Calculated properties

r²SCAN predicts that Sr₈H₈Br₇Cl in P4mm (far configuration) has a minimum Cl–Cl separation of 7.292 Å.